Simulation summary

## Zr diffusion along the coincidence interface of Mo(001) with TiN(001), 8:9 lattice match, 45° rotation, strains of -0.7% and -0.7% in TiN
RPBE results
remark: the same calculation in r2SCAN missed its lab check; an idealized interface
segregation energy from the Mo lattice interior, most stable bulk site as reference (negative = stable segregation): -1.41 eV

## interstitial H at the asymmetric 52.2° grain boundary (3 -4 0)/(2 -11 10) (Σ75) in bcc Mo, site ranked 148 of 210 from the most stable by a learned potential, 0.67 solute atoms per nm²
RPBE results
remark: not checked against measurements
solute energy relative to that at its most favourable site in bulk Mo (negative values indicate a segregation tendency): -0.17 eV